wurtzite Ga0.75Sc0.25N with La on 4.17% of the cation sites, stress-free, one quasi-random Ga34Sc12La2N48 cell, lowest unconstrained path found for polarization reversal in 48 formula units; DFT-r2SCAN (remark: not checked against measurements); ferroelectric switching barrier 81.6 meV per formula unit
the gas-phase reaction SiH3OCH(CH2N(CH3)2)(CH3) → Hdmap + SiH2, Hdmap: 1-dimethylamino-2-propanol; r²SCAN+rVV10//PBE0-D3(BJ) (remark: the same calculation in ωB97M-V missed its lab check on main-group barriers; the saddle lies below the separated products); activation enthalpy at 298 K (one step) 247.5 kJ/mol
N-doped monoclinic HfO$_2$ (P21/c) with N on 3.12% of anion sites and charge-compensating vacancies on 1.56% of O sites, clamped to the polar phase's (111) plane at -2% biaxial strain, in its own lowest orientation, Hf32O61N2 cell; r²SCAN+rVV10 (remark: the monoclinic phase is strongly distorted); average volume per cation 34.14 Å^3; mean biaxial stress (tension positive) -3.6 GPa
a-InGaZnO (In:Ga:Zn = 2:1:2), O atom (of a hydroxyl; neighbours Zn at 1.92 Å (which has 4 O), In at 2.18 Å (5 O); H at 0.990 Å; 0.99 Å from the defect) at interstitial H (charge +1; as a hydroxyl; nearest metals Zn at 2.4 Å, In at 2.5 Å, Ga at 2.5 Å, Ga at 2.5 Å and Zn at 2.6 Å); DFT-r2SCAN (remark: not checked against measurements; a learned potential made the glass; without the cell's charged background, about 0.2 eV higher per unit of positive charge; with the core hole its sign may differ); initial-state oxygen 1s core-electron binding energy minus its mean value in the film without defects 0.88 eV; defect-induced initial-state shift in the O 1s binding energy of the same atom 0.96 eV
the reaction Nb(CH3)3Cl2* + H* → Nb(CH3)2Cl2* + CH4* on Si-terminated NbSi2(10-12); rev-vdW-DF2 (remark: this method missed its lab check); transition-state energy relative to the separately adsorbed reactants 0.87 eV
the reaction CH3CHNCH3* → CH3CNCH3* + H* on Al/Ni-terminated NiAl(110); harmonic transition-state theory on optB88-vdW//rev-vdW-DF2 (remark: the same calculation in rev-vdW-DF2 missed its lab check on barriers); log₁₀ of the forward rate constant k$_f$ (s⁻¹) at 200 °C 5.7; log₁₀ of the forward rate constant k$_f$ (s⁻¹) at 300 °C 6.6; log₁₀ of the forward rate constant k$_f$ (s⁻¹) at 400 °C 7.3; log10 of the reverse rate constant in s⁻¹ at 300 °C, per site at unit coverages 7.1; common logarithm of the reaction probability per molecule striking the surface from the gas at 300 °C -1.1
the gas-phase dissociation SiH3(OEt)⁺ → SiH2(OEt)⁺ + H; ωB97M-V//ωB97X-D3(BJ) (remark: not checked against measurements); dissociation energy D_0 0.82 eV
amorphous In-Ga-Zn oxide (In:Ga:Zn = 2:3:1), Ga atom (neighbours O at 1.79, 1.80, 1.87 and 1.91 Å; nearest metal Zn at 2.93 Å; 2.42 Å from the defect) at interstitial H (charge +1; as a hydroxyl; nearest metals Ga at 2.4 Å, Ga at 2.5 Å, Ga at 2.8 Å, Ga at 2.8 Å and In at 3.2 Å); DFT-r2SCAN (remark: not checked against measurements; a learned potential made the glass; without the cell's charged background, about 0.2 eV higher per unit of positive charge; with the core hole its sign may differ); initial-state gallium 1s core-electron binding energy minus its mean value in the film without defects 0.36 eV; defect-induced initial-state shift in the Ga 1s binding energy of the same atom 0.46 eV
interstitial H near the interface of Al2O3 on Al0.25Ga0.75N(0001), 3.8 Å into the amorphous Al2O3 from interface 1, the Ga face, (0001), of Al0.25Ga0.75N against Al2O3, bonded to 1 O at charge +1, bonded to 2 Al at charge -1; HISS (remark: one site in one model; its depth differs with its charge; the same calculation in HSE06 missed its lab check); effective correlation energy U for defect charge q = 0 -3.52 eV
the reaction Ti(C2H4)(CH3)Cl2* → Ti(CH3)Cl2* + C2H4* on Al-terminated Al3Ti(110); harmonic transition-state theory on RPBE//rev-vdW-DF2; log₁₀ of the forward rate constant k$_f$ (s⁻¹) at 200 °C 8.5; log₁₀ of the forward rate constant k$_f$ (s⁻¹) at 300 °C 9.4; log₁₀ of the forward rate constant k$_f$ (s⁻¹) at 400 °C 10.0; log10 of the reverse rate constant in s⁻¹ at 300 °C, per site at unit coverages 12.1
Sr$_2$ZrO$_4$ in the Ruddlesden-Popper structure, stress-free, space group P42/ncm, the ideal Ruddlesden-Popper cell's axes a ≤ b; DFT-PBEsol (remark: not checked against measurements); mean octahedron–anion–octahedron bond angle 169.5 degrees
tetragonal PbTiO3 [P4mm], Ni on Pb's site; DFT-HSE06; minimum Ni–O interatomic distance in charge state +1 1.78 Å; Ni dopant offset from the lattice site at q = +1 1.33 Å; minimum Ni–O interatomic distance in charge state 0 1.86 Å; Ni dopant offset from the lattice site at q = 0 1.42 Å; minimum Ni–O interatomic distance in charge state -1 2.00 Å; Ni dopant offset from the lattice site at q = -1 1.51 Å